Calculated properties

With GGA-PBEsol, we obtain for P on the Al site at the coincidence interface between RuAl(110) and Ti-terminated TiN(111) (one solute per 1.64 nm² of interface, lattice-matched at 13:21 surface cells with a 11.3° twist, mismatch strain of 1.7% and -1.2% taken up by TiN) (remark: not checked against measurements; an idealized interface, with no sites tried inside the TiN) a minimum segregation energy over all sites, relative to a substitutional site in bulk RuAl (negative if bound) of -0.66 eV.
With r²SCAN, we obtain for RuAl (CsCl prototype), Σ3 (112)[1-10] symmetric tilt grain boundary, Ag on Al site (one solute per 0.87 nm² of boundary area) (remark: not checked against measurements; a lower, rearranged form isn't counted; the host has moments that may be an artifact) a minimum segregation energy over all sites, relative to a substitutional site in bulk RuAl (negative if bound) of -0.63 eV.
Calculations on Ti substituting for Ru at the metastable form of the coincidence interface of RuAl(110) with O-terminated α-quartz SiO2(0001) (most open Ru site, solute density 1/1.26 nm⁻², coincidence cell 10:6, twist 0°, ε(SiO<sub>2</sub>) = 1.1%, -1%) with r²SCAN (remark: not checked against measurements; an idealized interface, with no sites tried inside the SiO2; the partner has distorted; the clean interface may be only metastable; the host has moments that may be an artifact; the interface was relaxed in a higher electronic state) yield an E<sub>seg</sub> vs. substitutional solute in bulk RuAl (E<sub>seg</sub> < 0: segregation favored) of -2.98 eV.
Calculations on Si substituting for Ru at the coincidence interface of RuAl(110) with Si-terminated 3C-SiC(111) (one solute atom per 1.64 nm², matched at 13:20 surface cells, rotated by 16.1°, SiC strained by 0.8% and -1.3%) with GGA-PBEsol (remark: not checked against measurements; an idealized interface, with no sites tried inside the SiC) yield a minimum segregation energy over all sites, relative to a substitutional site in bulk RuAl (negative if bound) of -0.78 eV.